First-principles data

crystal, space group, theory, calculated band-gap energy [eV]
elpasolite dipotassium sodium hexafluoroaluminate, -, r2SCAN+rVV10, 8.24
strontium niobium oxide SrNb2O4, Pbcm, HSE06, 1.89
RbAu3, P6/mmm, r2SCAN, 0.00
GaLiSiO4, I-4, HSE06, 6.20
intermetallic LiPd2Ga2, P-3m1, PBE, 0.00
silver tetraiodozincate, I-4, HSE06 with spin-orbit coupling, 2.85
rubidium lutetium indium fluoride Rb2LuInF6, R3, HSE06, 5.05
LiAsTe2, P3m1, r2SCAN, 1.19
Cd4GeI4, I-4, HSE06, 1.89
ordered K0.5Na0.5AuH3, I-4m2, r2SCAN, 1.29
potassium sodium oxide K3NaO, Pm-3m, r2SCAN+rVV10, 0.00
Sr3Cu2(CN2)N2, P-4m2, r2SCAN, 0.54